Within r²SCAN, rhombohedral ordered Cs<sub>0.25</sub>K<sub>0.75</sub>Au in R-3m, No. 166 is found to have a formation energy of -0.30 eV/atom.